First-principles data

| Compound | Symmetry | System | Method | Remark | Result |
|---|---|---|---|---|---|
| LaIrSbO | P4/nmm | (100) surface, 10.5 Å film | PBEsol | - | calculated band-gap energy 0.00 eV |
| Cu$_{2}$GeTe$_{3}$ | Cm | Zn-for-Ge substitution, 1/5 substitution | HSE06 | - | density of states within about 0.4 eV of the Fermi energy 0.229 states/eV per atom |
| Cu$_{3}$NiTe$_{4}$ | P$\bar{4}$3m | P-for-Te substitution, 1/16 substitution | r2SCAN | - | substitution energy 0.37 eV |
| RhSn$_{2}$ | I4/mcm | Ag-for-Rh substitution, 1/8 substitution | N12 | doubtful | substitution energy 1.60 eV |
| Mn2TiSe4 | Cm | - | r2SCAN | - | mean atomic volume 21.4 Å³/atom |
| GeLa$_{4}$Sb | - | slab model of the (001) surface, approximately 9 Å thick, indexed in the ordered unit cell, with P on the outermost Sb sites | PBEsol | - | vacuum work function 3.17 eV |
| Cd$_{2}$Te$_{3}$Zn | P1 | Al-for-Zn substitution (site 2 of 2), 1/4 substitution | HSE06 | doubtful: it includes the strain energy of another functional's geometry | substitution energy 1.29 eV |
| Bi$_{3}$Se$_{4}$ | R$\bar{3}$m | two-dimensional structure, number of layers: 1 | r2SCAN+rVV10 | doubtful | vacuum work function 4.64 eV |